crystal, space group, case, theory, result
manganese(II) arsenate, I4̄, temperature: 300, HSE06, "proportion of heat-carrying phonon scattering due to 4-phonon interactions at room temperature (Peierls-Boltzmann equation, HSE06 hybrid functional) 17.7 %; phonon mean free path at 50% cumulative lattice thermal conductivity at room temperature (BTE, HSE06) 10.2 nm"
Y₂SiSe, I4₁/amd, temperature: 300, HSE06, "proportion of heat-carrying phonon scattering due to 4-phonon interactions at room temperature (Peierls-Boltzmann equation, HSE06 hybrid functional) 11.7 %; phonon mean free path at 50% cumulative lattice thermal conductivity at room temperature (BTE, HSE06) 56.8 nm"
CuHg2InSe4, I-4, temperature: 300, HSE06, "proportion of heat-carrying phonon scattering due to 4-phonon interactions at room temperature (Peierls-Boltzmann equation, HSE06 hybrid functional) 31.7 %; phonon mean free path at 50% cumulative lattice thermal conductivity at room temperature (BTE, HSE06) 60.2 nm"
Na₃NiO₃, P1̄, temperature: 300, HSE06, "proportion of heat-carrying phonon scattering due to 4-phonon interactions at room temperature (Peierls-Boltzmann equation, HSE06 hybrid functional) 12.8 %; phonon mean free path at 50% cumulative lattice thermal conductivity at room temperature (BTE, HSE06) 12.9 nm"
Fe3Si2O8, P21/c, temperature: 300, HSE06, "proportion of heat-carrying phonon scattering due to 4-phonon interactions at room temperature (Peierls-Boltzmann equation, HSE06 hybrid functional) 4.8 %; phonon mean free path at 50% cumulative lattice thermal conductivity at room temperature (BTE, HSE06) 35.3 nm"
Y₂SnSe, R3̄m, temperature: 300, HSE06, "proportion of heat-carrying phonon scattering due to 4-phonon interactions at room temperature (Peierls-Boltzmann equation, HSE06 hybrid functional) 11.6 %; phonon mean free path at 50% cumulative lattice thermal conductivity at room temperature (BTE, HSE06) 17.3 nm; κ_L enhancement of the isotopically pure crystal over natural abundance at room temperature in HSE06 4.5 %"
AgCrF6, P-1, temperature: 300, HSE06, "proportion of heat-carrying phonon scattering due to 4-phonon interactions at room temperature (Peierls-Boltzmann equation, HSE06 hybrid functional) 26.3 %; phonon mean free path at 50% cumulative lattice thermal conductivity at room temperature (BTE, HSE06) 7.6 nm"
YCr(BO₃)₂, R3̄, temperature: 300, HSE06, "proportion of heat-carrying phonon scattering due to 4-phonon interactions at room temperature (Peierls-Boltzmann equation, HSE06 hybrid functional) 3.8 %; phonon mean free path at 50% cumulative lattice thermal conductivity at room temperature (BTE, HSE06) 62.4 nm"